Relaxed structures from a DFT study of a Ga vacancy near the interface of pseudomorphic Al0.5Ga0.5N on GaN(0001)

They can include metastable forms and reference structures, such as a clean host or a free molecule. Learned potentials proposed many of the starting structures, and made any amorphous part.

A periodic cell (Al40Ga119N160, charge -2, net moment 1 μB), relaxed in HSE06:
319
Lattice="12.7344 0 0 0 11.0283 0 0 0 25.6158" pbc="T T T"
N 0 1.839 0.72
N 3.179 1.836 0.671
N 6.368 1.839 0.718
N 9.548 1.837 0.677
N 1.587 4.594 0.671
N 4.776 4.596 0.714
N 7.956 4.594 0.674
N 11.143 4.597 0.72
N 3.184 7.354 0.715
N 6.364 7.352 0.671
N 9.553 7.355 0.72
N 12.729 7.352 0.674
N 1.591 10.11 0.719
N 4.772 10.107 0.67
N 7.96 10.111 0.72
N 11.139 10.109 0.679
Ga 4.768 0.914 1.335
Ga 11.137 0.917 1.343
Ga 3.176 3.673 1.335
Ga 9.545 3.674 1.339
Ga 1.585 6.431 1.335
Ga 4.778 6.436 1.348
Ga 7.952 6.431 1.335
Ga 6.359 9.188 1.338
Ga 12.729 9.188 1.341
Ga 1.595 0.922 1.352
Ga 7.963 0.922 1.352
Ga 0.004 3.679 1.352
Ga 6.369 3.68 1.35
Ga 11.147 6.437 1.353
Ga 3.187 9.193 1.351
Ga 9.554 9.194 1.354
N 1.589 0.919 3.297
N 4.771 0.914 3.283
N 7.961 0.92 3.299
N 11.139 0.92 3.297
N 3.178 3.674 3.281
N 6.366 3.678 3.296
N 9.548 3.675 3.291
N 12.732 3.676 3.297
N 1.586 6.433 3.281
N 4.775 6.436 3.289
N 7.958 6.434 3.283
N 11.142 6.435 3.301
N 3.183 9.193 3.295
N 6.363 9.191 3.288
N 9.551 9.193 3.303
N 12.73 9.19 3.294
Ga 0.001 1.84 3.946
Ga 3.183 1.839 3.943
Ga 6.36 1.835 3.932
Ga 9.548 1.84 3.947
Ga 1.592 4.597 3.943
Ga 4.764 4.599 3.942
Ga 7.958 4.599 3.935
Ga 11.142 4.594 3.944
Ga 0.002 7.352 3.946
Ga 3.18 7.351 3.94
Ga 6.364 7.352 3.942
Ga 9.547 7.352 3.942
Ga 1.592 10.11 3.946
Ga 4.773 10.107 3.948
Ga 7.953 10.108 3.944
Ga 11.143 10.111 3.947
N -0.001 1.841 5.896
N 3.185 1.826 5.874
N 6.36 1.833 5.878
N 9.546 1.843 5.899
N 1.584 4.602 5.873
N 4.764 4.599 5.877
N 7.958 4.601 5.879
N 11.138 4.596 5.894
N 3.172 7.351 5.872
N 6.376 7.354 5.873
N 9.55 7.355 5.893
N 12.729 7.354 5.894
N 1.589 10.108 5.893
N 4.773 10.101 5.895
N 7.955 10.113 5.894
N 11.141 10.114 5.897
Ga 4.765 0.916 6.537
Ga 7.947 0.924 6.539
Ga 11.143 0.927 6.54
Ga 0.011 3.684 6.55
Ga 6.337 3.689 6.49
Ga 9.542 3.685 6.539
Ga 1.598 6.428 6.538
Ga 7.949 6.438 6.534
Ga 11.141 6.434 6.538
Ga 0.002 9.191 6.539
Ga 3.18 9.173 6.55
Ga 6.361 9.178 6.549
Ga 9.546 9.194 6.536
Ga 1.6 0.923 6.55
Ga 3.181 3.675 6.587
Ga 4.771 6.431 6.587
N 3.056 3.584 8.433
N 6.58 3.55 8.4
N 4.79 6.58 8.436
N 1.565 0.887 8.498
N 4.763 0.904 8.488
N 7.96 0.925 8.495
N 11.133 0.925 8.493
N 9.544 3.688 8.493
N 12.703 3.686 8.498
N 1.585 6.432 8.486
N 7.965 6.45 8.488
N 11.136 6.439 8.494
N 3.157 9.198 8.498
N 6.388 9.22 8.495
N 9.552 9.198 8.493
N 12.72 9.18 8.492
Ga 0.007 1.85 9.117
Ga 3.174 1.871 9.114
Ga 9.545 1.851 9.124
Ga 1.649 4.578 9.11
Ga 11.141 4.6 9.129
Ga 0.011 7.341 9.122
Ga 3.223 7.307 9.112
Ga 6.329 7.34 9.115
Ga 9.546 7.361 9.127
Ga 1.581 10.1 9.129
Ga 4.764 10.091 9.115
Ga 7.958 10.115 9.13
Ga 11.145 10.115 9.123
Ga 6.331 1.8 9.153
Ga 7.968 4.641 9.152
N 3.177 1.825 11.086
N 6.365 1.826 11.098
N 9.551 1.842 11.086
N 12.727 1.837 11.088
N 1.587 4.594 11.084
N 7.967 4.6 11.094
N 11.136 4.595 11.094
N 0 7.35 11.086
N 3.177 7.352 11.09
N 6.376 7.363 11.088
N 9.548 7.352 11.092
N 1.581 10.103 11.097
N 4.775 10.108 11.084
N 7.961 10.111 11.095
N 11.143 10.111 11.085
N 4.783 4.583 11.319
Ga 1.595 0.92 11.704
Ga 4.76 0.919 11.72
Ga 7.957 0.922 11.714
Ga 11.141 0.921 11.717
Ga 0.011 3.682 11.701
Ga 3.21 3.685 11.683
Ga 6.343 3.688 11.707
Ga 9.545 3.679 11.725
Ga 1.602 6.422 11.711
Ga 4.778 6.398 11.674
Ga 7.943 6.436 11.724
Ga 11.144 6.434 11.709
Ga 3.184 9.179 11.701
Ga 6.36 9.184 11.715
Ga 9.551 9.191 11.71
Ga 12.732 9.183 11.719
N 1.614 0.931 13.672
N 4.744 0.899 13.7
N 7.995 0.932 13.675
N 11.11 0.9 13.694
N 3.125 3.64 13.718
N 0.024 3.693 13.671
N 6.431 3.673 13.705
N 9.526 3.658 13.7
N 1.559 6.415 13.696
N 7.93 6.416 13.702
N 4.806 6.483 13.693
N 11.172 6.45 13.673
N 3.21 9.213 13.671
N 6.34 9.18 13.697
N 9.583 9.206 13.673
N 12.7 9.17 13.696
Ga 4.775 4.595 14.194
Ga 0.003 1.841 14.274
Al 3.176 1.84 14.265
Ga 6.371 1.837 14.283
Al 9.549 1.837 14.267
Al 1.593 4.589 14.263
Al 7.96 4.591 14.275
Ga 11.147 4.595 14.278
Al 0.002 7.348 14.264
Ga 3.189 7.353 14.273
Al 6.361 7.355 14.267
Ga 9.552 7.351 14.279
Ga 1.593 10.109 14.274
Al 4.772 10.108 14.263
Ga 7.961 10.11 14.278
Al 11.141 10.108 14.266
N 3.15 1.811 16.174
N 9.519 1.819 16.171
N 0.027 1.855 16.244
N 1.553 4.579 16.172
N 4.805 4.611 16.219
N 7.935 4.58 16.179
N 11.172 4.612 16.246
N 6.342 7.337 16.175
N 12.7 7.334 16.169
N 3.206 7.371 16.248
N 9.582 7.37 16.246
N 1.618 10.125 16.244
N 4.742 10.087 16.169
N 7.99 10.126 16.247
N 11.11 10.091 16.169
N 6.396 1.846 16.253
Al 1.596 0.921 16.797
Ga 4.765 0.911 16.8
Al 7.963 0.921 16.801
Ga 11.134 0.914 16.802
Al 0.006 3.679 16.798
Ga 3.182 3.675 16.778
Al 6.365 3.682 16.779
Ga 9.543 3.672 16.805
Ga 1.583 6.428 16.799
Al 4.78 6.428 16.776
Ga 7.952 6.43 16.803
Al 11.148 6.436 16.799
Al 3.187 9.191 16.796
Ga 6.358 9.185 16.801
Al 9.556 9.193 16.799
Ga 12.726 9.184 16.8
N 1.623 0.938 18.698
N 7.995 0.938 18.7
N 0.032 3.695 18.699
N 6.401 3.696 18.689
N 4.809 6.452 18.687
N 11.176 6.452 18.699
N 3.217 9.211 18.698
N 9.585 9.21 18.699
N 4.743 0.899 18.768
N 11.11 0.9 18.768
N 3.151 3.658 18.757
N 9.52 3.656 18.77
N 1.558 6.415 18.767
N 7.929 6.416 18.77
N 6.335 9.173 18.768
N 12.701 9.171 18.767
Ga 0.008 1.842 19.329
Al 3.178 1.837 19.322
Ga 6.374 1.845 19.323
Al 9.546 1.834 19.331
Al 1.588 4.591 19.323
Ga 4.782 4.599 19.317
Al 7.951 4.591 19.324
Ga 11.151 4.599 19.33
Al 6.359 7.348 19.323
Al 12.729 7.348 19.329
Ga 3.193 7.355 19.321
Ga 9.559 7.356 19.33
Ga 1.599 10.113 19.328
Al 4.769 10.107 19.328
Ga 7.966 10.114 19.33
Al 11.137 10.106 19.33
N 3.147 1.818 21.22
N 9.516 1.817 21.225
N 1.556 4.574 21.22
N 7.923 4.574 21.221
N 6.331 7.332 21.22
N 12.698 7.332 21.224
N 4.74 10.089 21.223
N 11.107 10.089 21.225
N 0.029 1.855 21.294
N 6.397 1.856 21.29
N 4.805 4.613 21.287
N 11.172 4.613 21.294
N 3.214 7.369 21.289
N 9.581 7.37 21.294
N 1.621 10.127 21.293
N 7.989 10.127 21.294
Al 1.597 0.922 21.86
Ga 4.765 0.914 21.856
Al 7.963 0.922 21.861
Ga 11.132 0.913 21.861
Al 0.005 3.679 21.86
Ga 3.174 3.671 21.855
Al 6.371 3.679 21.857
Ga 9.54 3.671 21.859
Ga 1.582 6.427 21.856
Al 4.779 6.435 21.857
Ga 7.947 6.427 21.857
Al 11.147 6.436 21.862
Al 3.188 9.192 21.858
Ga 6.356 9.184 21.858
Al 9.555 9.194 21.863
Ga 12.724 9.184 21.86
N 1.626 0.94 23.754
N 4.74 0.9 23.814
N 7.993 0.94 23.755
N 11.107 0.899 23.819
N 0.034 3.696 23.754
N 3.148 3.656 23.813
N 6.402 3.697 23.752
N 9.516 3.656 23.817
N 1.556 6.414 23.814
N 7.924 6.413 23.816
N 4.81 6.454 23.751
N 11.177 6.454 23.756
N 3.217 9.211 23.752
N 6.333 9.171 23.815
N 9.586 9.211 23.757
N 12.699 9.171 23.818
Ga 0.005 1.841 24.389
Al 3.179 1.836 24.394
Ga 6.371 1.842 24.387
Al 9.546 1.836 24.398
Al 1.587 4.593 24.394
Ga 4.78 4.598 24.385
Al 7.954 4.593 24.395
Ga 11.147 4.598 24.389
Ga 3.188 7.356 24.385
Al 6.362 7.35 24.394
Ga 9.556 7.356 24.389
Al 12.73 7.35 24.396
Ga 1.597 10.113 24.388
Al 4.77 10.107 24.393
Ga 7.963 10.113 24.389
Al 11.138 10.107 24.4

A periodic cell (Al40Ga119N160, charge -3), relaxed in HSE06:
319
Lattice="12.7344 0 0 0 11.0283 0 0 0 25.6158" pbc="T T T"
N 0.001 1.839 0.718
N 3.18 1.836 0.669
N 6.369 1.838 0.714
N 9.549 1.836 0.674
N 1.588 4.593 0.669
N 4.777 4.596 0.71
N 7.957 4.593 0.669
N 11.144 4.596 0.718
N 3.185 7.354 0.713
N 6.364 7.351 0.668
N 9.553 7.354 0.717
N 12.73 7.352 0.673
N 1.593 10.11 0.718
N 4.772 10.107 0.668
N 7.96 10.11 0.718
N 11.14 10.109 0.678
Ga 4.769 0.914 1.34
Ga 11.136 0.918 1.347
Ga 3.179 3.673 1.341
Ga 9.544 3.673 1.343
Ga 1.586 6.43 1.339
Ga 7.952 6.43 1.339
Ga 6.36 9.187 1.342
Ga 12.729 9.187 1.345
Ga 1.597 0.922 1.357
Ga 7.963 0.922 1.357
Ga 0.005 3.679 1.357
Ga 6.37 3.679 1.354
Ga 4.78 6.434 1.354
Ga 11.147 6.436 1.357
Ga 3.189 9.193 1.355
Ga 9.554 9.193 1.359
N 1.591 0.919 3.297
N 4.772 0.913 3.281
N 7.962 0.919 3.297
N 11.14 0.92 3.297
N -0.001 3.676 3.297
N 3.181 3.674 3.281
N 6.368 3.676 3.289
N 9.549 3.674 3.289
N 1.587 6.433 3.281
N 4.776 6.434 3.289
N 7.958 6.433 3.281
N 11.143 6.434 3.301
N 3.184 9.192 3.295
N 6.364 9.19 3.287
N 9.552 9.192 3.303
N 12.731 9.19 3.295
Ga 6.361 1.839 3.949
Ga 3.183 7.348 3.948
Ga 9.545 7.349 3.949
Ga 0.002 1.84 3.953
Ga 3.187 1.84 3.951
Ga 9.547 1.841 3.956
Ga 1.596 4.596 3.951
Ga 4.774 4.594 3.961
Ga 7.954 4.596 3.951
Ga 11.141 4.592 3.952
Ga 6.365 7.349 3.951
Ga 0.003 7.35 3.951
Ga 1.594 10.11 3.953
Ga 4.775 10.108 3.956
Ga 7.953 10.11 3.953
Ga 11.142 10.111 3.953
N 0.002 1.841 5.899
N 3.188 1.827 5.877
N 6.36 1.826 5.875
N 9.547 1.842 5.9
N 1.587 4.603 5.876
N 4.774 4.594 5.88
N 7.962 4.603 5.876
N 11.141 4.594 5.895
N 3.172 7.35 5.874
N 6.376 7.351 5.876
N 9.553 7.354 5.894
N 12.73 7.355 5.896
N 1.59 10.11 5.895
N 4.774 10.098 5.897
N 7.957 10.109 5.895
N 11.142 10.114 5.9
Ga 4.774 0.919 6.545
Ga 11.142 0.929 6.547
Ga 1.6 6.428 6.542
Ga 7.948 6.428 6.542
Ga 11.141 6.431 6.542
Ga 0.003 9.192 6.543
Ga 9.545 9.191 6.543
Ga 1.606 0.927 6.557
Ga 7.942 0.927 6.557
Ga 0.014 3.686 6.556
Ga 3.198 3.681 6.598
Ga 6.35 3.681 6.599
Ga 9.534 3.686 6.556
Ga 4.774 6.415 6.598
Ga 3.185 9.172 6.556
Ga 6.363 9.172 6.556
N 3.033 3.584 8.436
N 6.515 3.583 8.438
N 4.773 6.607 8.438
N 1.569 0.891 8.502
N 4.774 0.903 8.491
N 7.978 0.891 8.502
N 11.141 0.922 8.498
N 9.575 3.69 8.5
N 12.706 3.69 8.502
N 1.581 6.438 8.49
N 7.966 6.438 8.49
N 11.141 6.438 8.497
N 3.155 9.21 8.503
N 6.392 9.21 8.5
N 9.56 9.182 8.497
N 12.722 9.182 8.495
Ga 0.01 1.854 9.116
Ga 3.194 1.877 9.108
Ga 6.354 1.876 9.111
Ga 9.537 1.855 9.113
Ga 1.641 4.58 9.11
Ga 7.909 4.58 9.11
Ga 11.14 4.597 9.13
Ga 0.008 7.344 9.123
Ga 3.216 7.322 9.112
Ga 6.331 7.324 9.11
Ga 9.54 7.342 9.125
Ga 1.582 10.108 9.129
Ga 4.775 10.1 9.112
Ga 7.963 10.108 9.129
Ga 11.142 10.113 9.121
N 3.178 1.825 11.088
N 6.368 1.823 11.094
N 9.553 1.841 11.086
N 12.728 1.838 11.092
N 1.581 4.598 11.089
N 7.968 4.598 11.089
N 11.138 4.596 11.101
N 9.548 7.349 11.096
N 3.171 7.359 11.095
N 6.375 7.361 11.089
N 12.732 7.352 11.09
N 1.579 10.105 11.1
N 4.776 10.107 11.087
N 7.963 10.105 11.1
N 11.143 10.111 11.088
N 4.769 4.591 11.434
Ga 1.596 0.922 11.7
Ga 4.771 0.924 11.707
Ga 7.954 0.923 11.7
Ga 11.138 0.923 11.711
Ga 0.006 3.683 11.702
Ga 3.193 3.68 11.687
Ga 6.349 3.683 11.676
Ga 9.539 3.68 11.712
Ga 1.6 6.424 11.711
Ga 4.774 6.415 11.677
Ga 7.942 6.424 11.711
Ga 11.142 6.433 11.707
Ga 3.184 9.185 11.699
Ga 6.362 9.183 11.71
Ga 9.55 9.188 11.707
Ga 12.73 9.185 11.717
N 1.612 0.93 13.674
N 4.743 0.9 13.699
N 7.997 0.93 13.674
N 11.111 0.899 13.696
N 3.109 3.633 13.729
N 0.021 3.693 13.675
N 6.44 3.668 13.703
N 9.528 3.658 13.7
N 1.557 6.416 13.701
N 7.929 6.416 13.702
N 4.804 6.501 13.704
N 11.171 6.451 13.676
N 3.207 9.217 13.674
N 6.341 9.182 13.699
N 9.584 9.205 13.675
N 12.699 9.17 13.699
Ga 4.775 4.595 14.136
Ga 0.002 1.841 14.27
Al 3.175 1.837 14.263
Ga 6.372 1.838 14.272
Al 9.548 1.838 14.259
Al 1.588 4.589 14.265
Al 7.96 4.589 14.265
Ga 11.143 4.594 14.273
Al 0 7.348 14.262
Ga 9.549 7.35 14.273
Ga 3.187 7.358 14.273
Al 6.363 7.358 14.265
Ga 1.591 10.111 14.271
Al 4.773 10.111 14.257
Ga 7.961 10.112 14.271
Al 11.14 10.108 14.262
N 3.149 1.808 16.175
N 9.519 1.82 16.169
N 0.026 1.855 16.245
N 1.55 4.581 16.176
N 4.804 4.612 16.203
N 7.936 4.582 16.177
N 11.171 4.613 16.247
N 6.345 7.339 16.176
N 12.698 7.335 16.17
N 9.582 7.371 16.246
N 1.616 10.125 16.246
N 4.742 10.087 16.169
N 7.99 10.126 16.246
N 11.11 10.092 16.169
N 6.396 1.845 16.251
N 3.203 7.373 16.251
Al 1.595 0.922 16.794
Ga 4.766 0.911 16.794
Al 7.963 0.922 16.794
Ga 11.133 0.915 16.796
Al 0.004 3.68 16.795
Ga 3.187 3.678 16.763
Al 6.361 3.684 16.762
Ga 9.542 3.672 16.798
Ga 1.582 6.429 16.796
Al 4.779 6.424 16.762
Ga 7.952 6.429 16.797
Al 11.147 6.436 16.794
Al 3.187 9.192 16.793
Ga 6.359 9.186 16.796
Al 9.555 9.193 16.794
Ga 12.725 9.185 16.797
N 1.622 0.938 18.697
N 7.995 0.938 18.697
N 0.031 3.694 18.698
N 6.4 3.697 18.68
N 4.809 6.452 18.68
N 11.176 6.453 18.697
N 3.216 9.212 18.697
N 9.585 9.21 18.697
N 4.743 0.9 18.766
N 11.11 0.9 18.766
N 3.151 3.658 18.751
N 9.52 3.656 18.768
N 1.557 6.416 18.767
N 7.929 6.416 18.767
N 6.335 9.174 18.766
N 12.701 9.172 18.767
Ga 0.007 1.842 19.326
Al 3.178 1.839 19.316
Ga 6.374 1.847 19.315
Al 9.545 1.835 19.326
Al 1.589 4.59 19.317
Ga 4.782 4.599 19.308
Al 7.95 4.59 19.317
Ga 11.15 4.599 19.326
Al 6.358 7.347 19.317
Al 12.729 7.349 19.326
Ga 3.194 7.354 19.315
Ga 9.558 7.356 19.326
Ga 1.599 10.114 19.325
Al 4.769 10.107 19.324
Ga 7.966 10.114 19.325
Al 11.136 10.106 19.326
N 3.147 1.818 21.215
N 9.516 1.817 21.222
N 1.556 4.574 21.216
N 7.923 4.574 21.216
N 6.331 7.332 21.215
N 12.698 7.332 21.222
N 4.74 10.089 21.22
N 11.107 10.089 21.222
N 0.029 1.855 21.291
N 6.398 1.856 21.285
N 4.806 4.613 21.281
N 11.172 4.613 21.291
N 3.214 7.369 21.285
N 9.581 7.37 21.292
N 1.621 10.127 21.291
N 7.99 10.127 21.291
Al 1.597 0.923 21.857
Ga 4.765 0.915 21.852
Al 7.963 0.923 21.857
Ga 11.132 0.913 21.86
Al 0.005 3.679 21.858
Ga 3.174 3.671 21.851
Al 6.37 3.679 21.853
Ga 9.539 3.671 21.856
Ga 1.583 6.427 21.853
Al 4.78 6.435 21.853
Ga 7.947 6.427 21.853
Al 11.147 6.436 21.86
Al 3.188 9.192 21.856
Ga 6.356 9.183 21.855
Al 9.555 9.194 21.861
Ga 12.724 9.185 21.859
N 6.402 3.696 23.747
N 4.81 6.454 23.747
N 3.218 9.21 23.749
N 1.626 0.939 23.751
N 4.741 0.899 23.81
N 7.994 0.939 23.751
N 11.108 0.899 23.816
N 0.034 3.696 23.751
N 3.149 3.656 23.809
N 9.516 3.656 23.813
N 1.557 6.413 23.811
N 7.925 6.413 23.811
N 11.177 6.454 23.753
N 6.333 9.17 23.811
N 9.586 9.211 23.754
N 12.699 9.171 23.816
Ga 0.005 1.841 24.39
Al 3.179 1.836 24.394
Ga 6.372 1.842 24.387
Al 9.546 1.836 24.398
Al 1.588 4.593 24.394
Ga 4.78 4.598 24.385
Al 7.954 4.593 24.395
Ga 11.148 4.598 24.39
Al 6.362 7.35 24.394
Ga 3.189 7.355 24.387
Ga 9.555 7.355 24.39
Al 12.73 7.35 24.397
Ga 1.597 10.113 24.39
Al 4.771 10.107 24.393
Ga 7.963 10.113 24.39
Al 11.138 10.107 24.401
